HISS+SOC predicts that a (001) slab of lanthanum diarsenide (LaAs2) (P21/c) (slab thickness = 5.1 Å) has a calculated smallest direct gap of 0.686 eV.
HSE06+D3(BJ) gives a nanosheet of ordered W0.2Mo0.8Se2 (Cm) (N = 2 layers) a calculated smallest direct gap of 1.860 eV and a hole eff. mass (directional harmonic avg.) of 1.190 m_e. In experiments on bulk W0.2Mo0.8Se2 (alloy, P63/mmc), the smallest direct gap is 1.55 eV (single crystal, 300 K, A exciton transition energy, exciton binding not added, piezoreflectance).
r2SCAN meta-GGA gives the (001) surface of low-temperature orthorhombic NaCN (Pmmn) (4.9 Å film) a calculated smallest direct gap of 5.900 eV.
DFT (PBEsol) predicts that the (010) surface of In3GaPSb3 (Cm) (6.6 Å film) has a calculated smallest direct gap of 0.513 eV.
HSE06 hybrid DFT gives a (100) slab of Hg3STe2 (I-4m2) (slab thickness = 8.9 Å) a calculated smallest direct gap of 1.105 eV.
HSE06+D3 predicts that a nanosheet of RhInF6 (C2/m) (N = 2 layers) has a calculated smallest direct gap of 4.038 eV and a hole eff. mass (directional harmonic avg.) of 4.668 m_e.
GW (G0W0 from PBEsol) predicts that the (010) surface of CaAuBiSe3 (P21/m) (8.1 Å film) has a calculated smallest direct gap of 2.168 eV.
r2SCAN+D3(BJ) predicts that a nanosheet of ordered GaTe0.5S0.5 (P-3m1) (N = 4 layers) has a calculated smallest direct gap of 1.179 eV.